Calculated properties

formula, system, functional, remark, "Y 3d5/2 binding energy (referenced to the vacuum level of the adsorbate-free surface, calibrated to one measured line) [eV]"
"bixbyite-phase Y2O3(111) after hydroxylation, with 3.1 OH/nm² in bridging positions", "surface Y atom (bonded to 6 O, and to Cl of the adsorbate; 1.2 Å below the adsorbate-free surface's top heavy atom) beside the adsorbed product of the step O-H* + HfCl4 → O-HfCl3* + HCl, coverage 0.52 × 10¹⁴ cm⁻²", PBEsol ΔSCF on r2SCAN+rVV10 geometries, "its lab check passed, but had no case like this; its calibration, in a metal, may not carry over; the product may have lower forms; less sure for a transition metal in a compound", 160.54